First-principles data

Task: estimate the UppASD on a fit to orders in HSE06 result for FeO<sub>6</sub>Sr<sub>2</sub>Ta in P2<sub>1</sub>/c, #14.
Answer: Néel point adopted for the spin-dynamics calculation 36 K